{"compound": "α-Ga4GeO8", "space_group": "C2/m", "system": "Mo substituting for Ga (4-fold site), 12.5% Mo", "method": "HISS", "remark": "doubtful: the cells may differ in a second way, such as a distortion that only some of them made, so their differences needn't come from the stated change", "calculated widest gap in the density of states around EF [eV]": 2.305, "calculated E_LUMO − E_HOMO [eV]": 2.305, "net magnetic moment of the simulation cell (spin only) [Bohr magnetons]": 3, "largest atomic spin magnetic moment [Bohr magnetons]": 1.843}
{"compound": "CaAl2O4", "space_group": "P21/m", "system": "Pb substituting for Al (site 1 of 2), 1 in 8", "method": "revTPSS", "remark": "doubtful: it includes the strain energy of another functional's geometry", "substitutional energy [eV]": 7.7}
{"compound": "Ga5Al2Sb7", "space_group": "I-4m2", "system": "Te substituting for Sb (site 4 of 4), 1 in 14", "method": "hybrid DFT (HSE06)", "remark": "doubtful: it includes the strain energy of another functional's geometry", "substitutional energy [eV]": 0.7}
{"compound": "orthorhombic Nb₂IrPdSi₂", "space_group": "Pmc2₁, #26", "system": "(010) surface plane, 14.6 Å slab", "method": "DFT (LDA)", "density of states N(E) averaged over approximately EF ± 0.2 eV [states/eV per atom]": 0.739}
{"compound": "trigonal InAl₃N₂P₂", "space_group": "P3m1, #156", "method": "PET-MAD-S 1.6 (machine-learned potential)", "mean atomic volume [Å³/atom]": 16}
{"compound": "orthorhombic WSiGe", "space_group": "Cmmm, #65", "method": "optB88-vdW", "density of states N(E) averaged over approximately EF ± 0.4 eV [states/eV per atom]": 0.197}
{"compound": "Pd8Ag", "system": "(100) film, about 8 Å thick ({110} on the underlying cubic axes), with Co for the outermost Pd", "method": "DFT-PBEsol", "average nearest-neighbor distance [Å]": 2.458, "out-of-plane distance between the outermost atoms [Å]": 6.331, "shortest interatomic distance between a substituted site and the remainder of the film [Å]": 2.440}
{"compound": "monoclinic Pt₅Ni₇", "space_group": "C2/m, #12", "system": "(001) surface plane, 11.0 Å slab", "method": "hybrid DFT (HSE06)", "remark": "doubtful: it includes the strain energy of another functional's geometry", "surface energy γ [J m-2]": 2.1}
{"compound": "tetragonal Nb₄Ru₅Zn", "space_group": "P4/mmm, #123", "method": "MACE-MPA-0 (machine-learned potential)", "formation enthalpy [eV per atom]": -0.2}
{"compound": "cubic TaIrZn₂", "space_group": "F-43m, #216", "system": "(110) surface plane, 6.5 Å slab", "method": "DFT (r2SCAN)", "surface energy γ [J m-2]": 2.0}
{"compound": "monoclinic Sb₂AsS₂", "space_group": "C2/m, #12", "system": "point defect Al_As, 1 out of 6", "method": "BEEF-vdW", "calculated widest gap in the density of states around EF [eV]": 0.334, "calculated E_LUMO − E_HOMO [eV]": 0.334}
{"compound": "HfO2", "space_group": "Pca21", "system": "F substituting for O (4-fold site), 1 in 16", "method": "r²SCAN+D3(BJ)", "substitutional energy [eV]": 2.4}
{"compound": "tetragonal TiV₂Sn", "space_group": "P4₂/mmc, #131", "system": "point defect Nb_Ti, 25% Nb-doped", "method": "HISS", "remark": "doubtful: the cells may differ in a second way, such as a distortion that only some of them made, so their differences needn't come from the stated change", "density of states N(E) averaged over approximately EF ± 0.4 eV [states/eV per atom]": 0.635}
{"compound": "CuAu-ordered CuAlSe₂", "system": "point defect Pb_Cu, 1 out of 8", "method": "HSE06+D3(BJ)", "remark": "doubtful: it includes the strain energy of another functional's geometry", "substitutional energy [eV]": 2.7}
{"compound": "ceria (CeO₂)", "space_group": "Fm-3m, #225", "method": "optB88-vdW", "calculated band gap [eV]": 1.4, "experimental value": "band gap = 3.2 eV (approximate value)"}
{"compound": "Sc2Pd2Sn", "space_group": "P4/mbm", "system": "(100) surface, 3.7 Å film", "method": "DFT-PBEsol", "density of states N(E) averaged over approximately EF ± 0.2 eV [states/eV per atom]": 0.470}
{"compound": "MgSn₃O₄", "system": "2D form", "method": "DFT-PBEsol", "calculated widest gap in the density of states around EF [eV]": 2.304, "calculated E_LUMO − E_HOMO [eV]": 2.304}
{"compound": "tetragonal CaAu₂Ge₂", "space_group": "I4/mmm, #139", "system": "point defect Al_Ge, 1 out of 10", "method": "vdW-DF3-opt2", "substitutional energy [eV]": -0.5}
{"compound": "monoclinic Au₈In", "space_group": "C2/m, #12", "system": "(100) surface plane, 8.6 Å slab", "method": "HSE12s", "remark": "doubtful", "density of states N(E) averaged over approximately EF ± 0.2 eV [states/eV per atom]": 0.271}
{"compound": "monoclinic K₅H₃F₂", "space_group": "C2/m, #12", "system": "(010) surface plane, 7.7 Å slab", "method": "DFT-PBEsol", "calculated minimum vertical band gap [eV]": 2.651}
{"compound": "trigonal MgAuP", "space_group": "P3m1, #156", "system": "neutral point defect Mg_Au (3-fold site), 24-atom cell, chemical potentials of the pure elements", "method": "hybrid DFT (HSE06)", "remark": "doubtful: it includes the strain energy of another functional's geometry", "E_form [eV]": -0.5}
{"compound": "MnFe2Ni2", "space_group": "R-3m", "system": "(0001) surface, 8.0 Å film", "method": "r²SCAN+rVV10", "magnetization M [μB per atom]": 2.3}
{"compound": "trigonal K₆O₂Se", "space_group": "P-31m, #162", "method": "hybrid DFT (HSE06)", "unit cell dimension a [Å]": 6.973, "cell length c [Å]": 6.906, "crystal density [g/cc]": 1.974, "average nearest-neighbor distance [Å]": 2.685, "minimum nearest-neighbour distance [Å]": 2.604}
{"compound": "Ir3Ni", "space_group": "P4/mmm", "system": "(110) surface, 3.8 Å film", "method": "vdW-DF-cx", "remark": "doubtful: it includes the strain energy of another functional's geometry", "surface energy γ [J m-2]": 3.6}